DFT results

| compound | symmetry | case | method | result |
|---|---|---|---|---|
| AgCuCdSnSeS3 | P1 | +1.5% biaxial strain in the (010) plane | DFT (PBEsol) | mean atomic volume 23.2 Å³/atom |
| Ti3VC2N2 | Cmmm, no. 65 | - | DFT (r2SCAN) | dimensionless electron–phonon coupling λel-ph 0.663; electron MFP at 300 K 3.483 nm |
| TiSSe | R-3m, no. 166 | - | rVV10 | N(E) within ~0.2 eV of EF 0.258 states/eV per atom |
| RbLi2AsBr6 | R-3, no. 148 | - | PET-OMat-S (machine-learned potential) | bulk modulus B 12 GPa |